Simulation summary

formula	symmetry	method	bulk modulus [GPa]
trigonal Ir3Mg2Sb	P-3m1	PBEsol	182
monoclinic silicon(IV) sulfide (SiS2)	C2/c	rev-vdW-DF2	17